We ran r2SCAN ΔSCF on r2SCAN+rVV10 geometries on an S atom (in C8H19MoN2S; bonded to H and Mo; accepting an H bond from O) of the adsorbed product of the step O-Mo(NtBu)2(NMe2)* + H2S → O-Mo(NtBu)2(SH)* + HNMe2 (earlier: Mo(NtBu)2(NMe2)2 binds at O-H and loses NMe2 as HNMe2) on SiO2(101) (α-cristobalite, single SiOH: 4.9 nm⁻²) (adsorbed at an areal density of 0.61/nm²) (remark: not checked against measurements; the product may have lower forms) and found that its XPS chemical shift of S 2p3/2 vs. S bonded to 2 H in H2S(g) is -2.06 eV, its ΔBE_initial(S 2p3/2) vs. S bonded to 2 H in H2S(g) is 0.10 eV and its electronic relaxation part of the sulfur 2p3/2 XPS shift, referenced to S attached to 2 H in H2S vapour is -2.16 eV.